DFT results

Σ11 (113) symmetric tilt grain boundary about the [11̄0] axis in fluorite CoSi₂, with W substituting for Co, 1.07 solute atoms per nm² by r²SCAN (remark: not checked against measurements) → segregation energy at the most favourable site relative to the corresponding bulk CoSi₂ site, negative if bound -1.88 eV